Computed values

Crystal & Theory & Closest Al(ads)–Ni(surf) contact [Å] & Minimum Al-Al bond length between adsorbate and surface [Å] & Closest N(ads)–Al(surf) contact [Å] & Largest C-C bond length inside the adsorbate [Å] & Longest Al-C bond length in the adsorbate [Å] & Al-N bond length of the adsorbed species [Å] \\
\hline
Al(N(CH3)2)(EtCp) adsorbed on Al/Ni-terminated NiAl(110) & rev-vdW-DF2 & 2.44 & 2.74 & 2.06 & 1.53 & 2.18 & 1.96 \\